DFT results

[transition-state theory on HSE06-D3(BJ)//r2SCAN+rVV10] a-Al2O3 (7.2 OH/nm²), reaction [CH3S]* + Mo(CO)6 → [CH3S]Mo(CO)5* + CO at a full inhibitor layer of methanethiol (bound by MeSH + OH* → CH3S* + H2O; 4.5 per nm²), at a gas pressure of 10 Pa, in a 1.11 nm² simulation cell (remark: not checked against measurements; one patch of a glass that a learned potential made; the slab has a lower form; with estimated vibrations): Ea(from adsorbed state, 250 °C) in the Arrhenius rate law = 1.28 eV, lg(k/s⁻¹) for the reaction starting from the adsorbed state, 250 °C = 0.6, log10 of the rate constant of the reverse reaction in s⁻¹ at 250 °C = 8.9, log10 of the probability of reaction per gas-surface collision at 250 °C = -9.3
[transition-state theory on rev-vdW-DF2//r2SCAN+rVV10] amorphous Si3N4 film surface with NH2 and NH site densities of 4.3 and 4.3 nm⁻², respectively, reaction N-H* + MoCl5 → N-MoCl4* + HCl at a full inhibitor layer of hexafluoroacetylacetone (enol) (bound by Hhfac + NH2* → C5HO2F6* + NH3; 1.7 per nm²), at a gas pressure of 10 Pa, in a 1.16 nm² simulation cell (remark: not checked against measurements; its edge-sharing tetrahedra may be unusually reactive; one patch of a glass that a learned potential made; the slab has a lower form; with estimated vibrations): Ea(from adsorbed state, 400 °C) in the Arrhenius rate law = 1.26 eV, lg(k/s⁻¹) for the reaction starting from the adsorbed state, 400 °C = 2.0, log10 of the rate constant of the reverse reaction in s⁻¹ at 400 °C = 11.0, log10 of the probability of reaction per gas-surface collision at 400 °C = -11.9
[transition-state theory on optB88-vdW//r2SCAN+rVV10] (110) face of silicon in which every outermost atom carries one hydrogen atom, reaction Si-H* + Si2H6 → Si-SiH3* + SiH4, at a gas pressure of 10 Pa, in a 1.25 nm² simulation cell (remark: r2SCAN+rVV10 missed its lab check on sticking probabilities): Ea(from adsorbed state, 250 °C) in the Arrhenius rate law = 2.39 eV, lg(k/s⁻¹) for the reaction starting from the adsorbed state, 250 °C = -11.7, log10 of the rate constant of the reverse reaction in s⁻¹ at 250 °C = -13.9, log10 of the probability of reaction per gas-surface collision at 250 °C = -24.2
[transition-state theory on r2SCAN+rVV10] a-TiO2 (4.1 OH/nm²), reaction [C6H6N]* + MoCl5 → Cl* + [C6H6N]MoCl4 at a full inhibitor layer of aniline (bound by aniline + OH* → C6H6N* + H2O; 2.7 per nm²), at a gas pressure of 10 Pa, in a 1.46 nm² simulation cell (remark: not checked against measurements; from a constrained structure, not a true saddle; its electronic state is in doubt; one patch of a glass that a learned potential made; the products lie above the transition state; with estimated vibrations): Ea(from adsorbed state, 400 °C) in the Arrhenius rate law = 0.34 eV, log10 of the prefactor of the reaction from the adsorbed state in s⁻¹ at 400 °C = 13.2, lg(k/s⁻¹) for the reaction starting from the adsorbed state, 400 °C = 10.7